β-Si3N4(0001) with NH2 and NH coverages of 6.0 and 6.0 nm⁻², band of the wag of NH2 bonded to Hf (mixed with the torsion of NH2 bonded to Hf; one mode per cell) at the reacting site after the step N-HfCl2(NH2)* + NH3 → N-HfCl(NH2)2* + HCl (earlier: HfCl4 binds at N-H and loses Cl as HCl, then NH3 replaces the grafted group's Cl with NH2, releasing HCl), computational cell 1.5 nm² in area by DFT-PBEsol (remark: not checked against measurements; the product may have lower forms; less sure, as it couples to atoms that were held) → out-of-plane IR intensity per cell 28 km/mol